| Formula | Space group | Theory | Formation energy [eV per atom] | observed |
|---|---|---|---|---|
| caustic soda | Pbcm, No. 57 | r2SCAN | -1.44 | NaOH (rhombic, Cmcm): formation enthalpy -425 kJ/mol (298 K) |
| YBi₂SbTe₆ | C2/m, No. 12 | r2SCAN+rVV10 | -0.58 | - |
| AuCrSnTe₅ | Cm, No. 8 | r2SCAN+rVV10 | -0.22 | - |
| Cr₂Se₂S | Pna2₁, No. 33 | r2SCAN+rVV10 | -0.85 | - |
| Ti₅TaC₅ | C2/m, No. 12 | r2SCAN | -0.94 | - |
| Gd2SnO5 | Cm | r2SCAN+rVV10 | -3.07 | - |
| Ca₁₃La₃O₁₄ | P4mm, No. 99 | r2SCAN | -2.96 | - |
| Cs₁₀Rb₂TiPb₅Sn₃S₄ | P1̄, No. 2 | r2SCAN+rVV10 | -0.81 | - |
| Y₂Si | P3̄1m, No. 162 | r2SCAN | -0.63 | - |
| LiBa₄OsO₄(BO₃)₂ | I4̄2m, No. 121 | r2SCAN | -2.60 | - |
| Cu₃Sn | Cmcm, No. 63 | r2SCAN | 0.03 | Cu3Sn (ε): formation enthalpy -31 kJ/mol (298 K) |
| Cu₅TeS₄ | I4̄, No. 82 | r2SCAN+rVV10 | -0.23 | - |
| Mg₅Se₃S₂ | R3̄m, No. 166 | r2SCAN+rVV10 | -1.55 | - |
| YCoC | P4₂/mmc, No. 131 | PBEsol | -0.35 | - |
| FeSc₂Te₄ | P2/m, No. 10 | r2SCAN+rVV10 | -1.02 | - |
| Sr₂Sc₂O₅ | Pbcm, No. 57 | r2SCAN | -3.47 | - |
| AgScS₂ | P3m1, No. 156 | r2SCAN | -1.42 | - |
| Sc2Ag3Sb3 | Cmcm | r2SCAN+rVV10 | -0.51 | - |
| Zn₂Ti₃O₈ | P3, No. 143 | r2SCAN | -2.65 | - |
| Pt2Ru3O7 | Cmc21 | r2SCAN | -0.86 | - |
| Ru₄C | P2/m, No. 10 | r2SCAN | 0.08 | - |
| Ag5TiS4 | P-1 | r2SCAN+rVV10 | -0.46 | - |
| strontium dioxide | C2, No. 5 | r2SCAN | -1.86 | SrO2 (I4/mmm): formation enthalpy -153.6 kcal/mol, or -2.22 eV/atom (298 K) |
| Ir2O3 | Pn-3m | r2SCAN | -0.52 | - |
| Mg₂Rh₅AlB₂ | P4/mbm, No. 127 | r2SCAN | -0.76 | - |
| Cu₂SiO₃ | I4/mmm, No. 139 | r2SCAN | -1.61 | - |
| Ag₂HgMoS₄ | I4̄2m, No. 121 | r2SCAN | -0.27 | - |
| AuHfTiO5 | P21/c | r2SCAN+U | -2.71 | - |
| HfMnNiZn₂Ge₄ | Cm, No. 8 | r2SCAN | -0.24 | - |
| SrCo₂NbN₃ | P4/nmm, No. 129 | r2SCAN | -0.59 | - |
| ZrTiGe₂N₅ | P2₁/m, No. 11 | r2SCAN | -0.91 | - |
| Ba₂LaGaS₅ | Pnma, No. 62 | r2SCAN | -2.09 | - |